Simulation summary

r²SCAN + one-dimensional multiphonon theory with HSE06 coupling predicts that the Y–vacancy complex (Y_Zr–V_O) in ordered Hf₀.₅Zr₀.₅O₂ (space group Pc) (1Hf+2Zr-coordinated O site (mean 2.11 Å), net spin polarization 0 μB in the +1 charge state and 1 μB in the 0 charge state) (remark: from an extrapolated curve; other routes probably dominate; such values missed their lab check badly, and real capture can be far faster) has a σn(T = 300 K) for direct multiphonon capture of an electron at a defect of charge +1 of 2.3e-14 cm².
harmonic transition-state theory on optB88-vdW//rev-vdW-DF2 gives the reaction RhCl(CO)2* → RhCl(CO)* + CO* on Rh(211) precovered with 3.7 Si per nm² (1.07 nm² cell) (remark: the same calculation in rev-vdW-DF2 missed its lab check on clean surfaces' barriers; may be too fast, as any rise to the separated fragments isn't counted) a log10 of the reactive sticking coefficient at 300 °C of 0.0.
r²SCAN+rVV10 predicts that a top Mn atom (originally bonded to 5 Cl) carrying 2 CH3COO (the surface has 2 Cl fewer) on MnCl₂ (101̄4) (1.58 nm² surface cell) has a Bader net atomic charge (NAC) of Mn of 1.46 e, a net Bader charge of all ligands of -1.54 e, an outward displacement Δz of the manganese atom of 0.05 angstrom, a shortest bond length between the Mn atom and the surface of 2.37 angstrom and a number of remaining Mn–surface bonds of 3.
r²SCAN+rVV10 gives an N atom (in C6H18N3Sn; bonded to 2 C and Sn; one of 3 alike) of reacted Sn(NMe2)4 (split into C6H18FN3Sn (with F from the slab, with no bond to the surface) and C2H6N (on Si)) on F–Si(100)(2×1) with one Si–F bond per dimer atom (areal coverage of 0.85 per square nanometer) (remark: other products may be lower) a length of the N–C bond of 1.45 angstrom, a length of the N–Sn bond of 2.02 angstrom and a z − z(top heavy atom of the adsorbate-free surface) of 2.6 angstrom.